Simulation summary

We ran r²SCAN on Ti-substituted Pca2₁ Hf$_{0.5}$Zr$_{0.5}$O$_{2}$, 12.5% of cation sites ((111) thin film, in-plane biaxial strain 0%, one Hf$_{14}$Zr$_{14}$Ti$_{4}$O$_{64}$ quasirandom supercell, homogeneous ferroelectric switching along the polar/spacer layer-exchange path) (remark: not checked against measurements; another path to the same state is lower) and found that its switching barrier is 32.9 meV per formula unit.
We ran ωB97M-V/SMD//B3LYP-D4 on HF attack on a GaCl$_{2}$(H$_{2}$O)-NH$_{2}$ cluster representing GaN with Ga–N bond rupture in aqueous medium (3 added explicit waters, c(etchant) = 1 mol/L, via initial addition of the new group to the metal) (remark: this method missed its lab check; includes the metal's uptake of water; the metal may hold too few waters) and found that its electronic energy of the intermediate relative to the separated reactants (with the bond whole and a new group other than water on the metal) is -69.9 kJ/mol and its electronic energy of the second transition state relative to the separated reactants (Ga-N breaks and H transfer) is -8.6 kJ/mol.
When a Si atom (bonded to 3 C at 1.99 to 2.00 Å; 0.0 Å from the defect's centre; at the interface) at a Si dangling bond (backed by three C) (charge -1; at the interface) in a stack of SiO$_{2}$ on a 4H-SiC(1$\bar{1}$00) substrate is calculated with HSE06 ΔSCF (remark: atoms' shifts narrowly missed their lab check; one small model of the interface; the frozen core made Si's shifts 12% too large in test molecules), the core-level Si 2p binding-energy shift (relative to the same atom without the defect) is -2.13 eV.
We ran PW6B95-D3(BJ)//ωB97X-D3(BJ) on the gas-phase protolysis TiCl2F2 + HF → TiClF3 + HCl (remark: the same calculation in ωB97M-V missed its lab check on activation energies) and found that its activation enthalpy at 298 K (from separated reactants, singlet path) is 26.4 kJ/mol.
We ran r²SCAN on V at the Mo(110)/β-Si$_{3}$N$_{4}$(0001) coincidence interface (solute replacing Mo, d = 3.2 Å from the interface plane, solute density 1/1.05 nm⁻², coincidence cell 15:2, twist 19.5°, ε(Si$_{3}$N$_{4}$) = 3.6%, 1.5%) (remark: not checked against measurements; an idealized interface, with no sites tried inside the Si3N4) and found that its segregation energy from a substitutional site in bulk Mo (negative if bound) is 0.03 eV.
We ran r2SCAN+rVV10 on polar orthorhombic (Pca21) Hf$_{0.5}$Zr$_{0.5}$O$_{2}$ with Gd on 12.5% of the cation sites and compensating vacancies on 3.12% of the O sites ((001) thin film, in-plane biaxial strain +2%, one Hf$_{14}$Zr$_{14}$Gd$_{4}$O$_{62}$ quasirandom supercell, homogeneous ferroelectric switching along the polar/spacer layer-exchange path) (remark: this method missed its lab check; real films switch at far lower fields) and found that its intrinsic coercive field from the path's steepest slope (forward) is 8.8 MV/cm and its intrinsic coercive field from the path's steepest slope (backward) is 1.9 MV/cm.
When GaAlAs$_{2}$ (P-4m2) containing 1.4×10²¹ Cd atoms/cm³ in place of 12.5% of the Ga atoms (chemically ordered alloy, periodic neutral impurities, r2SCAN lattice of the undoped host, spin-orbit coupling neglected) is calculated with HSE06 on r2SCAN geometries (remark: not checked against measurements), the Fermi level below the valence band edge (undoped host with as many holes in jellium) is 0.297 eV.
We ran PBEsol on HSE06 geometries on the $\mathrm{Si_{Al}}$–$\mathrm{Ca_{Al}}$ pair in alpha-Al$_{2}$O$_{3}$ (R$\bar{3}$c) (charge +1, spin 1/2, about C1 symmetry, nucleus: Al with 6 O at 1.80 to 2.18 Å, 2.18 Å from the atom with the most spin) and found that its quadrupole coupling eQVzz/h of ²⁷Al is -6.94 MHz and its net spin on the atom (in its Voronoi cell) is -0.002 electrons.
When the $\mathrm{Cu_{Ga}}$–$\mathrm{As_{Ga}}$ pair in GaAs (charge 0, atom: Cu with 4 As at 2.32 to 2.36 Å, part of the defect) is calculated with r²SCAN, the Bader charge of Cu (ground state) is 0.19 e.
When W diffusion along the (11-21)[1-100] symmetric tilt grain boundary in hcp Ru is calculated with PBEsol (remark: the same calculation in r2SCAN missed its lab check), the energy of the substitutional W above the most stable state of W there is 0.00 eV and the energy of the pair of substitutional W and a vacancy on Ru sites above the most stable state of W there is 1.95 eV.
We ran rev-vdW-DF2 on the band of the symmetric C-H stretch of CH3 bonded to Si (3 modes per cell) at the reacting site after the step O-H* + SiMe3(NMe2) → O-SiMe3* + HNMe2 on TiN(111) with a full layer of O on the sites of the next N layer and H on one O in three (in-plane cell area of 0.9 nm²) (remark: such values missed their lab check in r2SCAN+rVV10; an idealized termination; the product may have lower forms) and found that its harmonic wavenumber (intensity-weighted mean) is 2934 cm-1.
When gaseous AlH(nPr) (name: hydrido(propyl)aluminium) is calculated with G0W0@ωB97X-D3(BJ)//ωB97X-D3(BJ) (remark: not checked against measurements), the binding energy of occupied level 1 (counted from the highest, with levels of like energy grouped) is 7.5 eV, the binding energy of occupied level 2 (counted from the highest, with levels of like energy grouped) is 9.8 eV, the binding energy of occupied level 3 (counted from the highest, with levels of like energy grouped) is 10.3 eV, the binding energy of occupied level 4 (counted from the highest, with levels of like energy grouped) is 12.3 eV, the binding energy of occupied level 5 (counted from the highest, with levels of like energy grouped) is 12.3 eV and the binding energy of occupied level 6 (counted from the highest, with levels of like energy grouped) is 12.5 eV.
When the $\mathrm{H_{i}}$–$\mathrm{Al_{Mg}}$ pair in MgO (charge +1, spin 1/2, about Cs symmetry, nucleus: O with 1 Al at 1.89 Å, 1 H at 1.98 Å and 5 Mg at 2.07 to 2.43 Å, 1.98 Å from the atom with the most spin) is calculated with HSE06 (remark: this charge is never the stable one), the principal ¹⁷O hyperfine value (smallest in size) is -70.5 MHz, the principal ¹⁷O hyperfine value (middle in size) is -70.6 MHz, the principal ¹⁷O hyperfine value (largest in size) is -121 MHz and the core-polarization part of the isotropic ¹⁷O hyperfine coupling is 12.9 MHz.
When an O atom (neighbours In at 2.05 Å (which has 5 O), In at 2.09 Å (5 O), In at 2.19 Å (6 O); 2.8 Å from the defect) at interstitial H (charge -1; as H on metal; nearest metals Ga at 1.6 Å, In at 2.3 Å, In at 2.9 Å, In at 3.5 Å and In at 3.6 Å) in amorphous InGaO_x (In/Ga = 2/1) is calculated with HSE06 on r2SCAN geometries (remark: such values missed their lab check; a learned potential made the glass; usually not the lowest form at this charge; includes a lasting rearrangement of the glass; the sign means little, as η is near 1), the quadrupole coupling C_Q of ¹⁷O is -5.55 MHz and the field-gradient asymmetry η is 0.90.
When an interfacial N dangling bond backed by two Si and one Ga, with F added, in Si$_{3}$N$_{4}$ on the polar faces of GaN (Ga-face (0001) GaN/a-Si$_{3}$N$_{4}$ interface 1, 1.1 Å into the Si$_{3}$N$_{4}$) is calculated with HISS (remark: one site in one model; the site was built around H, so may be tight; a lower structure may be missing; the passivant doesn't stay bonded at the defect; the defect moves or rebonds away from this site; not checked against measurements), the passivation reaction energy (negative if exothermic) exchanging atoms with F2 molecules (Fermi level at mid-gap of GaN) is -1.49 eV and the passivation reaction energy (negative if exothermic) from HF, releasing 1/2 H2 (Fermi level at mid-gap of GaN) is 1.55 eV.
We ran rev-vdW-DF2//r2SCAN+rVV10 on the etch step (*Ge)SiH2(OH) + HF(g) + H2O(g) → *GeH + H2O(g) + SiH2F(OH)(g) (HF breaking the last Si-Ge back bond, with H2O as the proton's relay) on Ge(111) with a monolayer of H (one on each outermost Ge atom) (simulation cell of 1.25 nm²) (remark: not checked against measurements) and found that its co-adsorption energy of both molecules before reaction (negative if bound) is -0.92 eV, its reaction energy (from the separated reactants to the separated products) is -0.99 eV, its reaction energy (from the separated reactants to the adsorbed products, before desorption) is -1.39 eV and its desorption energy of both gaseous products is 0.40 eV.